Within SCAN+rVV10, ZrHf$_2$S$_4$Te$_2$ [P3m1] (pressurized to 1 GPa) is found to have an average DOS within approximately ±0.2 eV of the Fermi level of 0.233 states/eV per atom.
PdNb$_2$Si$_2$ [Immm] (-1.5% uniaxial deformation along [100]) was studied in r²SCAN-L, where its average DOS within approximately ±0.2 eV of the Fermi level equals 0.343 states/eV per atom, its strain energy equals 2.346 meV per atom and its stress along the uniaxial loading direction (positive for tension) equals -3.185 GPa.
Rh$_3$Ir [Pmmm] was studied in LDA, where its average DOS within approximately ±0.2 eV of the Fermi level equals 1.158 states/eV per atom and its average band velocity magnitude at E$_F$ equals 4.548 10⁵ m/s.
PdRh$_2$Ti [P4/mmm] was studied in r²SCAN, where its average DOS within approximately ±0.2 eV of the Fermi level equals 0.780 states/eV per atom, its average band velocity magnitude at E$_F$ equals 4.134 10⁵ m/s, its ħω_p (directional average) equals 5.418 eV, its unscreened plasma energy in the basal plane equals 5.542 eV, its bare c-axis plasma frequency ω$_p$,c equals 5.160 eV and its mean ρ$_0$ × λ over crystal directions equals 8.338 10⁻¹⁶ Ω m².
TiAg2Sb [P4/mmm] (on the lattice of TiCu2Sb) was studied in r²SCAN+SOC, where its average DOS within approximately ±0.2 eV of the Fermi level equals 0.426 states/eV per atom and its average band velocity magnitude at E$_F$ equals 4.694 10⁵ m/s.
Within LDA, HgRuZr$_2$ [P4/mmm] (same cell size and shape as Zr$_2$RuZn) is found to have an average DOS within approximately ±0.2 eV of the Fermi level of 0.770 states/eV per atom and an average band velocity magnitude at E$_F$ of 3.545 10⁵ m/s.
Within HISS, Ni$_5$Ta [Cmmm] (same cell size and shape as VNi$_5$) is found to have an average DOS within approximately ±0.2 eV of the Fermi level of 0.367 states/eV per atom.
Within GGA-PBEsol, CdZr$_3$ [Pm$\bar{3}$m] is found to have an average DOS within approximately ±0.2 eV of the Fermi level of 0.920 states/eV per atom, an average band velocity magnitude at E$_F$ of 2.895 10⁵ m/s, a ħω_p (directional average) of 3.576 eV and a mean ρ$_0$ × λ over crystal directions of 15.50 10⁻¹⁶ Ω m².
Within GGA-PBEsol, YMg$_3$ [Pm$\bar{3}$m] is found to have an average DOS within approximately ±0.2 eV of the Fermi level of 0.903 states/eV per atom, an average band velocity magnitude at E$_F$ of 4.461 10⁵ m/s, a ħω_p (directional average) of 4.788 eV and a mean ρ$_0$ × λ over crystal directions of 11.26 10⁻¹⁶ Ω m².
Within rev-vdW-DF2, Ga$_3$NAs$_2$ [P3m1] (biaxially strained by +2.4% in the (10$\bar{1}$0) plane, cell otherwise fixed) is found to have an average DOS within approximately ±0.2 eV of the Fermi level of 0.103 states/eV per atom.
AlCuRu$_4$Mo$_2$ [R$\bar{3}$m] was studied in WC, where its average DOS within approximately ±0.2 eV of the Fermi level equals 0.290 states/eV per atom.
Hf$_2$SiO [P6$_3$/mmc] was studied in HSE06, where its average DOS within approximately ±0.2 eV of the Fermi level equals 0.251 states/eV per atom.
ZrRhCoAl [F-43m] was studied in vdW-DF2 (remark: not the ground state), where its average DOS within approximately ±0.2 eV of the Fermi level equals 0.439 states/eV per atom, its average band velocity magnitude at E$_F$ equals 3.506 10⁵ m/s, its spin polarization P close to the Fermi level equals 61.58 % and its largest local spin magnetic moment μ$_{spin}$ equals 0.901 μ_B.
Within rVV10, PdMo [Pmma] is found to have an average DOS within approximately ±0.2 eV of the Fermi level of 0.886 states/eV per atom and an average band velocity magnitude at E$_F$ of 3.543 10⁵ m/s.
CdNaCs$_2$F$_6$ [Fm$\bar{3}$m] (pressurized to 4 GPa) was studied in vdW-DF-C09 (remark: doubtful: the average over energy may be far from the value at the Fermi level itself, and can even change the other way), where its average DOS within approximately ±0.2 eV of the Fermi level equals 0.842 states/eV per atom.
SnV$_6$Sb [Pm$\bar{3}$] was studied in GGA-PBEsol, where its average DOS within approximately ±0.2 eV of the Fermi level equals 1.150 states/eV per atom, its G$_{Hill}$ equals 68.61 GPa, its E$_{Hill}$ equals 183.1 GPa, its elastic stiffness constant C$_{11}$ equals 320.1 GPa, its elastic stiffness constant C$_{12}$ equals 116.5 GPa and its elastic stiffness constant C$_{44}$ equals 52.42 GPa.
Ag$_3$Pt [P4/mmm] was studied in r²SCAN, where its average DOS within approximately ±0.2 eV of the Fermi level equals 0.340 states/eV per atom, its average band velocity magnitude at E$_F$ equals 9.229 10⁵ m/s, its ħω_p (directional average) equals 7.261 eV, its unscreened plasma energy in the basal plane equals 7.615 eV, its bare c-axis plasma frequency ω$_p$,c equals 6.494 eV and its mean ρ$_0$ × λ over crystal directions equals 9.652 10⁻¹⁶ Ω m².
Within HSE06, Bi$_2$TmO$_4$Br [P4/mmm] is found to have an average DOS within approximately ±0.2 eV of the Fermi level of 0.381 states/eV per atom, a spin polarization P close to the Fermi level of -100 % and a largest local spin magnetic moment μ$_{spin}$ of 1.945 μ_B.
Within vdW-DF2, Zr3Ti3CoSe2 [P-62m] is found to have an average DOS within approximately ±0.2 eV of the Fermi level of 0.842 states/eV per atom.
Within r²SCAN, ZnAu$_2$Sc$_2$In$_3$ [P$\bar{4}$m2] (same cell size and shape as Mg$_3$Sc$_2$Au$_2$Zn) is found to have an average DOS within approximately ±0.2 eV of the Fermi level of 0.453 states/eV per atom.
TaNbMo [Imma] was studied in GGA-PBEsol, where its average DOS within approximately ±0.2 eV of the Fermi level equals 0.468 states/eV per atom, its G$_{Hill}$ equals 75.37 GPa, its E$_{Hill}$ equals 202.9 GPa, its ħω_p (directional average) equals 4.545 eV, its mean ρ$_0$ × λ over crystal directions equals 14.17 10⁻¹⁶ Ω m² and its ν (Hill average) equals 0.346.
Sc$_4$SbTe$_4$ [C2/m] (-1% uniaxial deformation along [001]) was studied in GGA-PBEsol, where its average DOS within approximately ±0.2 eV of the Fermi level equals 0.322 states/eV per atom, its strain energy equals 0.509 meV per atom and its stress along the uniaxial loading direction (positive for tension) equals -0.633 GPa.
Within vdW-DF-C09, W4TaN5 [P-6m2] is found to have an average DOS within approximately ±0.2 eV of the Fermi level of 0.421 states/eV per atom.
Within r²SCAN, FeAgSb [P4/nmm] is found to have an average DOS within approximately ±0.2 eV of the Fermi level of 0.512 states/eV per atom, a spin polarization P close to the Fermi level of -39.68 % and a largest local spin magnetic moment μ$_{spin}$ of 2.926 μ_B.